Calculated properties

1. yttrium rhodium iridium phosphide Y₂RhIr₃P₄ (space group P-4m2, tetragonal): DFT-r2SCAN absorption cross section per unit volume of a small sphere in water from 400 to 700 nm 13 μm²/μm³, absorption cross section per unit volume of a small sphere in water from 700 to 1350 nm 7.0 μm²/μm³
2. C₄H₈O₂ (space group P-1, triclinic): r2SCAN+rVV10 shifted to the HSE06 gap direct absorption onset at α = 1 μm⁻¹ 7.22 eV, theoretical excess of the optical onset over the energy gap 0.20 eV, direct absorption onset at α = 10 μm⁻¹ 8.00 eV, direct optical absorption coefficient α at λ = 589 nm 0.00 per μm, theoretical maximum power conversion efficiency of a 0.5 μm thick solar cell from direct absorption 0.0 %
3. francium silver copper chloride FrAgCu₂Cl₄ (space group I222, orthorhombic): r2SCAN+rVV10 atomic volume 29 Å³/atom
4. K₄AuOBr (space group Cmcm, orthorhombic): r2SCAN+rVV10 theoretical lowest direct energy gap with spin–orbit effects 1.37 eV
5. NiPd₂Zn₃ intermetallic (space group P4/mmm, tetragonal): DFT-r2SCAN EFG tensor eigenvalue Vzz for Ni -0.88 ×10²¹ V/m², nickel electric field gradient (EFG) asymmetry parameter 0.00, abs(CQ) for Ni 3.46 MHz, highest nuclear quadrupole resonance frequency of nickel 1.73 MHz, EFG tensor eigenvalue Vzz for Pd 5.08 ×10²¹ V/m², palladium electric field gradient (EFG) asymmetry parameter 0.00
6. ZnSbF7 (space group Imma): DFT-r2SCAN hull distance 3 meV per atom, cohesive energy per atom 3.64 eV atom⁻¹, volumetric mass density 3.74 g/cm3, E_form (SOC) -2.504 eV atom⁻¹
7. Cs2BaP2O6 (space group R-3m): DFT-r2SCAN K0 57 GPa
8. Sr₄MgSi₂N₆ (space group Fddd, orthorhombic): DFT-r2SCAN CBM effective mass 0.39 m0